K₃N (P4/mmm) | r2SCAN | magnetic moment 0.00 μB/atom
RbAgCl₃ (I4/mmm) | r2SCAN+rVV10 | magnetic moment 0.00 μB/atom
RbBr2Cl (P4mm) | r2SCAN+rVV10 | magnetic moment 0.00 μB/atom
NbCo₂Zn (Fm-3m) | r2SCAN+rVV10 | magnetic moment 0.00 μB/atom
fluorite-type TbH₂ | PBE (remark: 4f moments left out) | magnetic moment 0.00 μB/atom
LuPtSi (Pnma) | PBE | magnetic moment 0.00 μB/atom
CaTa2O6 (P21/c) | PBE | magnetic moment 0.00 μB/atom
KMg₄As₃ (R-3m) | r2SCAN+rVV10 | magnetic moment 0.00 μB/atom